formula, space group, case, method, calculated direct band gap [eV]
tetragonal AuAsO4, I-4, "(100) face, t_film = 12.1 Å", LDA, 1.636